compound & space group & system & method & remark & result & measured \\
\hline
Pt2S2SeTe & P21/m & - & AM05 & - & theoretical band-gap energy 0.00 eV & - \\
cubic SrSnO$_3$ & Pm$\bar{3}$m & (111) biaxial strain, ε = +3% & LDA (VWN) & - & direction-averaged hole mass m$_h$ (harmonic mean) 1.089 m0 & - \\
barium magnesium tantalum selenide Ba$_3$MgTa$_2$Se$_9$ & P$\bar{3}$m1 & - & TASK & - & electron band mass 0.28 m0 & - \\
Cu2ZnSnS4 & I-4 & +1.6% biaxial strain in the (110) plane & r2SCAN & - & E$_{strained}$ − E$_{unstrained}$ 4.201 meV atom⁻¹; mean in-plane normal stress in the tension-positive convention 2.155 GPa & - \\
Mn-Pd compound Mn$_2$Pd$_3$ & I4/mmm & parallel spins & LDA & - & density of states within about 0.4 eV of the Fermi energy 0.643 states/eV per atom; electron spin polarization in an energy window around E$_F$ -4.44 %; max. atomic spin moment m$_s$ 3.720 μB & Mn0.80Pd1.20 (alloy, CuAuI type, P4/mmm): ordered moment = 4.2 μB (for Mn, 298 K, neutron diffraction) \\
Nb-W-Fe compound Nb$_3$WFe$_2$ & P4/mmm & spin-polarized, FM & r2SCAN+SOC & - & magnetic moment 0.41 μB/atom & - \\
Zr-Ag-Sn compound ZrAgSn & Pnma & - & PBEsol & - & theoretical band-gap energy 0.00 eV & - \\
Co-Cu-In compound Co$_5$CuIn$_6$ & Cmmm & - & r2SCAN & doubtful & mean atomic volume 15.4 Å3/atom & - \\
copper iron oxide CuFeO$_2$ & C2/m & (001) biaxial strain, ε = +2.4% & MACE-MPA-0 (machine-learned potential) & doubtful & E$_{strained}$ − E$_{unstrained}$ 8.770 meV atom⁻¹; mean in-plane normal stress in the tension-positive convention 4.597 GPa & - \\
LiBa$_4$TaNb$_2$O$_{12}$ & I4/mmm & - & evGW@r2SCAN & - & theoretical E$_g$ (direct) 4.873 eV & - \\
NbIrCo2 & Amm2 & -2% uniaxial strain along [010] & SevenNet-0 (machine-learned potential) & - & E$_{strained}$ − E$_{unstrained}$ 2.803 meV atom⁻¹; σ$_{uniaxial}$ (tensile > 0) -3.418 GPa & - \\
GeCSn$_6$ & Cmm2 & - & PET-MAD-S 1.6 (machine-learned potential) & - & mean atomic volume 29.8 Å3/atom & - \\
Ba-Pt-Pd compound Ba$_3$PtPd$_8$ & R$\bar{3}$m & constrained to the Ca$_3$PtPd$_8$ lattice & PBEsol & - & bulk modulus K 171 GPa & - \\
Li-Nb-Fe-Sn compound LiNbFeSn & F$\bar{4}$3m & (001) biaxial strain, ε = -0.5% & r2SCAN & - & mean atomic volume 14.2 Å3/atom & - \\
scandium indium aluminum nitride Sc$_3$InAlN$_5$ & R3m & (10$\bar{1}$0) biaxial strain, ε = +1.5% & PBEsol & - & mean atomic volume 11.1 Å3/atom & - \\
Fe-Ag-Co-Ni compound Fe$_3$Ag$_5$CoNi & Pm & - & TM & doubtful: it includes the strain energy of another functional's geometry & formation energy per atom 0.39 eV per atom & - \\